DFT results

formula	system	method	remark	Fermi level above the amorphous InGaZn4O7 VBM at which charge states +2 and +1 have equal formation energy [eV]
an O vacancy near the interface of amorphous HfO2 on amorphous InGaZn4O7	2.7 Å into the amorphous InGaZn4O7 from interface 1	HISS	one site in one model; one charge is only metastable; includes a wider rearrangement of the stack; an unsure charge correction; a lower structure may be missing; the same calculation in HSE06 missed its lab check	4.97